DFT results

When the reaction O-AlEt2* + H → O-AlEt(CH2CH2)* + H2 (hydrogen abstraction by a radical; following O-H* + AlEt3 → O-AlEt2* + C2H6; the grafted Al is bonded to one O and one OH of the surface) on (101) surface of α-cristobalite SiO₂ with 4.9 Q³ silanols per nm² (lateral cell size 1.63 nm²) is calculated with r²SCAN+rVV10, the pre-reaction HOMO level of the slab relative to E_vac is -5.91 eV, the lowest unoccupied eigenvalue of the slab prior to the step (E_vac = 0) is -1.64 eV, the change in outward dipole moment per cell from the initial surface to the transition state is -0.15 e Å and the Hirshfeld charge on the reacting C atom in the transition state is -0.07 e. When the gas-phase dissociative electron attachment e⁻ + AlMe(NiPr2) → AlMe + NiPr2⁻ is calculated with r²SCAN-D4//ωB97X-D3(BJ) (remark: not checked against measurements), the thermochemical onset at 0 K is 1.76 eV.